Simulation summary

With DFT-PBEsol, we obtain for a neutral nickel-site vacancy (site 2 of 2) in Ni6InSn (space group P-6m2, No. 187) (vs. pure elements, 24 atoms/cell) a defect formation enthalpy ΔHf of 0.92 eV.
Calculations on a nanosheet of PoBiBr (space group P3m1, No. 156) (1 layer thick) with PET-MAD-S 1.6+D3(BJ) (machine-learned potential) yield a cleaving energy of 0.34 J m⁻².